Computed values

With GGA-PBEsol, we obtain for triclinic LiCuZnSnS2Se2 [P1, No. 1] a formation enthalpy of -0.63 eV/atom.
With revTPSS, we obtain for hexagonal CaYB4 [P6/mmm, No. 191] a formation enthalpy of -0.39 eV/atom.
Calculations on monoclinic Hf5Zr3S4 [Cm, No. 8] with GGA-PBEsol yield a formation enthalpy of -1.13 eV/atom.
Calculations on monoclinic NiGa2S4 [C2/m, No. 12] with BEEF-vdW yield a formation enthalpy of -0.61 eV/atom.
Calculations on SrCaAu2Zn2 [P-3m1] with DFT-LDA (remark: doubtful: it includes the strain energy of another functional's geometry) yield a formation enthalpy of -0.57 eV/atom.
Calculations on tetragonal Ga3P2As [P-4m2, No. 115] with GGA-PBEsol yield a formation enthalpy of -0.37 eV/atom.
Calculations on SnMo3S5Te3 [P3m1] with HSE06+D3(BJ) yield a formation enthalpy of -0.57 eV/atom.
With SevenNet-l3i5 (machine-learned potential), we obtain for VMo2SiC4 [P3m1] (remark: doubtful: it relaxed to a cell whose proportions differ from the given one's by over 8%) a formation enthalpy of 0.23 eV/atom.
Calculations on cubic NbVMo2 [F-43m, No. 216] with PET-OMAD-S (machine-learned potential) yield a formation enthalpy of -0.08 eV/atom.
With HSE, we obtain for Mg2PtAg [Fm-3m] (remark: doubtful: it includes the strain energy of another functional's geometry) a formation enthalpy of -0.61 eV/atom.
Calculations on CsRbTe [F-43m] with MS1 yield a formation enthalpy of -1.11 eV/atom.
With r²SCAN+SOC, we obtain for tetragonal TiIrGa5 [P4/mmm, No. 123] a formation enthalpy of -0.40 eV/atom.
With PET-OMat-S (machine-learned potential), we obtain for cubic Y3Mg [Pm-3m, No. 221] a formation enthalpy of 0.02 eV/atom.
Calculations on monoclinic WMo [P21/m, No. 11] with PET-OMAD-S (machine-learned potential) yield a formation enthalpy of 0.00 eV/atom.
Calculations on tetragonal YV2Ga2 [I4/mmm, No. 139] with HSE yield a formation enthalpy of -0.33 eV/atom.
Calculations on tetragonal LaGe2Al2 [I4/mmm, No. 139] with PET-MAD-S 1.6 (machine-learned potential) yield a formation enthalpy of -0.47 eV/atom.